Computed values

At the r2SCAN+rVV10 level, 1T-PtS2 [P-3m1] shows a calculated density of 7.68 g cm⁻³, a decomposition energy (negative if stable) of -100 meV per atom and an energy of cohesion of 4.51 eV/atom. In the lab, it shows a density of 7.85 g/cm³ (hexagonal, 298 K) and a cohesive energy of 4.25 eV per atom (heats of formation). At the r²SCAN level, trigonal Ni2MnO3 [P-3m1] shows a calculated density of 6.40 g cm⁻³, a decomposition energy (negative if stable) of 54 meV per atom and an energy of cohesion of 4.92 eV/atom. According to LDA, cubic FeBe4Al [F-43m] has a calculated density of 3.88 g cm⁻³ and a D(E_F) of 0.62 per eV per atom. According to r²SCAN, pyrochlore Y2V2O7 has a calculated density of 5.21 g cm⁻³, a decomposition energy (negative if stable) of 47 meV per atom, an energy of cohesion of 6.64 eV/atom and a D(E_F) of 0.08 per eV per atom. At the r²SCAN level, NaCl-type PaAs shows a calculated density of 10.52 g cm⁻³, a decomposition energy (negative if stable) of -166 meV per atom, an energy of cohesion of 5.83 eV/atom and a D(E_F) of 0.82 per eV per atom. At the r²SCAN level, Li6Mg2GeS6 [R-3] shows a calculated density of 2.38 g cm⁻³ and an energy of cohesion of 3.64 eV/atom. According to r2SCAN+U, orthorhombic Ni2O3 [Fddd] has a calculated density of 5.56 g cm⁻³ and a decomposition energy (negative if stable) of 81 meV per atom. Experimentally, Ni2O3 (phase not stated) has a density of 4.8 g/cm³. At the r2SCAN+U level, cubic Ni6CrO8 [Fm-3m] shows a calculated density of 6.10 g cm⁻³ and a decomposition energy (negative if stable) of 44 meV per atom.